Computed values

formula, symmetry, system, theory, remark, energy relative to the Pm-3m phase [meV/atom]
BaTiO3, Amm2, -, PBEsol+U, doubtful, 0.02
tetragonal PbTiO3, "P4mm, no. 99", -, SevenNet-l3i5+D3(BJ) (machine-learned potential), -, -17.95
YAlO3, "Pnma, no. 62", -, MACE-MPA-0 (machine-learned potential), -, -122.2
Bi, Fm-3m, -, PBE, doubtful, 127.2
2H-GaSb, -, starting from the wurtzite structure, RPBE, -, -341.6
SrSnO3, "P4/mbm, no. 127", -, r2SCAN, doubtful: it includes the strain energy of another functional's geometry, -20.54
orthorhombic SrZrO3, "Pnma, no. 62", -, rigid-ion Morse (force field), -, -20.89
CaSnO3, "P4mm, no. 99", -, PBE+D3(BJ), doubtful: it includes the strain energy of another functional's geometry, -17.26